Crystal	Symmetry	System	Functional	Remark	Result
InGaPAs	R3m	Ge substituting for In, 1 in 7	PBE	-	cell parameter a 4.130 Å; unit-cell parameter c 20.27 Å; mean dopant–neighbour distance over the 4 closest atoms 2.465 Å; volumetric strain based on volume per atom -0.586 %
WMoSe4	#59	sheet, layer count 2	CHGNet 0.3.0+D3(BJ) (machine-learned potential)	-	cleaving energy 0.5 J m⁻²
HfSn3Ge2Si2O16	#1	-	PBE	doubtful: it includes the strain energy of another functional's geometry	formation energy referenced to the C2 phases of Sn2GeSiO8 and Hf2GeSiO8 8.195 meV atom⁻¹
CaCd2C3N6	C2/m	(010) surface, 16.0 Å film	PBEsol	-	calculated energy band gap 2.5 eV